DFT results

With transition-state theory on optB88-vdW//r2SCAN+rVV10, we obtain for the reaction HfCp(OMe)3 → C8H13HfO3* + H* (by C-H scission; HfCp(OMe)3 = (cyclopentadienyl)trimethoxohafnium) on clean Mo(110) (1.12 nm² surface unit cell, gas-phase pressure of 10 Pa) (remark: r2SCAN+rVV10 missed its lab check on sticking probabilities) an Arrhenius activation energy of the surface reaction starting from the adsorbed state at 250 °C of 0.44 eV, a log10 of the first-order rate constant for reaction of the adsorbed species, in s⁻¹, at 250 °C of 8.2, a log10 of the rate constant of the reverse reaction in s⁻¹ at 250 °C of 5.4 and a log10 of the probability of reaction per gas-surface collision at 250 °C of 0.0.